Crystal & Space group & Theory & Formation energy per atom [eV per atom] \\
\hline
Cd3HgZn2S6 & Cm & PET-OMat-S (machine-learned potential) & -0.60 \\